We ran r²SCAN+rVV10 on the hydroxylated monoclinic ZrO2(001) surface bearing 7.5 bridging OH/nm², after 5.6 OH/nm² were substituted by F (1.07 nm² surface cell) (remark: from a provisional projection) and found that its mean F-Zr ICOHP (added F bonded to 2 Zr) is -3.58 eV and its mean F-Zr bond order ICOBI (added F bonded to 2 Zr) is 0.39.